1. Sb₂SeTe₂, 2D form, 180°-twisted bilayer, Se-on-Te stacking: DFT (LDA) (remark: doubtful) ionization energy 4.47 eV
2. indium gallium sulfide (InGaS₂), 2D form, bilayer, one layer rotated by 180°, S at the hollow site: PBE+D3 (remark: doubtful) ionization energy 5.70 eV
3. SSeW, 2D form, parallel-stacked bilayer with Se in the hollow position: r²SCAN+rVV10 (remark: doubtful) ionization energy 5.83 eV
4. GaSe, sheet, two layers, turned 180°, Se over a hollow: PBE+D3(BJ) ionization energy 5.45 eV
5. lead mercury telluride (PbHgTe₂), 2D form, double layer, interlayer rotation 180°, Te–Te eclipsed across the interface: rev-vdW-DF2 (remark: doubtful) ionization energy 5.24 eV
6. indium selenide (InSe), 2D form, bilayer, one layer rotated by 180°, Se at the hollow site: rev-vdW-DF2 ionization energy 5.83 eV
7. SeTe₂Y₂, 2D form, two monolayers in the same orientation, tellurium above tellurium: PBE+D3(BJ) ionization energy 5.67 eV
8. PtSSe, 2D form, parallel bilayer, S-on-Pt stacking: DFT-PBE (remark: doubtful) ionization energy 4.87 eV
9. SeTeW, 2D form, 180°-twisted bilayer, Te-on-Se stacking: vdW-DF (remark: doubtful) ionization energy 5.59 eV
10. tin sulfide (SnS₂), 2D form, two monolayers in the same orientation, sulfur above sulfur: HSE06+D3(BJ) ionization energy 7.33 eV
11. Ga₂SSe, 2D form, parallel bilayer, S-on-Ga stacking: r²SCAN+D3(BJ) (remark: doubtful) ionization energy 5.75 eV
12. Sb₂Se₂Te, 2D form: DFT (LDA) (remark: doubtful) ionization energy 5.12 eV
13. tungsten telluride (WTe₂), 2D form, bilayer, one layer rotated by 180°, Te at the hollow site: SCAN ionization energy 4.79 eV
14. platinum selenide (PtSe₂), 2D form: DFT (LDA) ionization energy 5.88 eV
15. GeScSbSe4, sheet, two layers, parallel, Se over Sc: DFT (LDA) (remark: doubtful) ionization energy 5.18 eV
16. bismuth sulfide (Bi₂S₃), 2D form, double layer, interlayer rotation 180°, S–S eclipsed across the interface: HSE06+D3(BJ) ionization energy 6.69 eV